First-principles data

- silver hydrosulfide in P2₁2₁2₁: HSE06 calculated electronic band gap 2.28 eV
- yttrium metaborate in R3: HSE06 calculated electronic band gap 6.77 eV
- LaPdSn2 in Cmcm: r2SCAN calculated electronic band gap 0.00 eV
- TiMoB₄ in P6/mmm: r2SCAN calculated electronic band gap 0.00 eV
- Sc(HF2)F2 in C2/m: HSE06 calculated electronic band gap 8.81 eV
- γ-iron oxyhydroxide in Cmcm: r²SCAN+U calculated electronic band gap 2.43 eV
- RbLiMgO₂ in C2/m: evGW0 calculated electronic band gap 6.54 eV
- SrPdF4 in P42/mmc: r²SCAN+rVV10 calculated electronic band gap 0.80 eV
- Fe4As in R-3m: r2SCAN calculated electronic band gap 0.00 eV
- RbCuHgF₆ in F-43m: HSE06 calculated electronic band gap 2.30 eV
- Sr₃AsN in Pnma: r2SCAN calculated electronic band gap 1.17 eV
- SrBe₄O₅ in P1: r²SCANh calculated electronic band gap 5.53 eV
- BaHgAl in Pnma: LDA calculated electronic band gap 0.00 eV
- TiBAsO₆ in Fdd2: HSE06 calculated electronic band gap 5.51 eV
- CsCl-type calcium oxide: GW (G₀W₀@r²SCAN) calculated electronic band gap 5.46 eV; vs expt.: CaO (Fm-3m): band gap = 7.0 eV
- NaCdMoF6 in P-31c: r²SCAN+U calculated electronic band gap 3.21 eV
- Sr2BiNiO6 in I4/m: r2SCAN calculated electronic band gap 0.37 eV
- cubic perovskite thallium manganese chloride in Pm-3m: r²SCAN+rVV10 calculated electronic band gap 3.56 eV
- Cs₂Mg₃S₄ in C222: HSE06 calculated electronic band gap 4.00 eV
- LaMg₃N₃ in P6₃/m: HSE06 calculated electronic band gap 2.08 eV
- beta-Na₂ThF₆: HSE06 calculated electronic band gap 9.06 eV
- AgCa₂YSe₄ in I4/mmm: HSE06 calculated electronic band gap 1.55 eV
- Fe₄Co₃Si in Im-3m: r2SCAN calculated electronic band gap 0.00 eV
- Li₂BaMg₂Te₄ in C2/m: HSEsol calculated electronic band gap 2.71 eV